First-principles data

Q: What does GFN1-xTB (tight binding) give for wurtzite GaN in No. 186?
A: The bulk modulus is 98 GPa.
Experimentally, it has a bulk modulus of 210 GPa (wurtzite, 300 K, adiabatic, from the measured elastic constants).

Task: estimate the PET-OMat-S (machine-learned potential) result for C7Si6Zr in No. 119.
Answer: lowest optical phonon at the zone centre (negative if imaginary) 83.48 cm⁻¹

Q: What does PET-OMat-S (machine-learned potential) give for scheelite GeO4Th (-1.5% isotropic strain within the (001) plane)?
A: The energy relative to the unstrained cell is 5.536 meV/atom and the mean in-plane stress, positive in tension is -4.587 GPa.

Q: What does PBEsol+D3(BJ) give for MgSe in No. 186?
A: The computed band gap is 2.8 eV.
Experimentally, MgSe (zinc blende, F-43m) has a band gap of 4.05 eV (300 K).

Task: estimate the r2SCAN+D3(BJ) result for AsBi in No. 216 (remark: doubtful: it includes the strain energy of another functional's geometry).
Answer: formation energy 0.3 eV/atom

Q: What does PBEsol give for Fe5Pt3Ni2 in P4/mmm (-4.5% biaxial strain in the (100) plane)?
A: The density of states within about 0.2 eV of the Fermi level is 0.872 states/eV per atom, the spin polarisation near the Fermi level is -49.45 %, the largest spin moment on one atom is 2.702 μB and the mean in-plane stress, positive in tension is -21.20 GPa.

Task: estimate the vdW-DF-C09 result for AlCoNi in No. 216 (-0.75% isotropic strain within the (001) plane).
Answer: density of states within about 0.2 eV of the Fermi level 1.562 states/eV per atom, mean Fermi velocity 1.623 10⁵ m/s, spin polarisation near the Fermi level -65.64 % and largest spin moment on one atom 0.657 μB

Task: estimate the PBE result for GeHfN4Pb2 in No. 8 (+3% axial strain along [100] at fixed cross-section).
Answer: mean distance to the nearest neighbour 2.044 Å, shortest distance from Hf to its first shell of neighbours 2.037 Å and longest distance from Hf to its first shell of neighbours 2.081 Å